Simulation summary

Formula & Space group & Theory & Modulus of the germanium nuclear quadrupole coupling e²Qq/h [MHz] & Highest Ge NQR frequency [MHz] \\
\hline
monoclinic CrGeTe$_{6}$ & C2/m & r²SCAN+rVV10 & 52.5 & 8.74 \\